Calculated properties

amorphous InGaZnO4, O atom (bonded to 1 In, 1 Ga and 2 Zn; 2.92 Å from the defect) at an O vacancy (charge 0; the missing O was bonded to 3 In and 1 Zn; nearest metals In at 1.5 Å, In at 2.0 Å, In at 2.4 Å, Zn at 2.5 Å and Zn at 3.1 Å) by LAK on r²SCAN geometries (remark: such values missed their lab check; a learned potential made the glass) => oxygen-17 quadrupolar coupling C_Q 2.58 MHz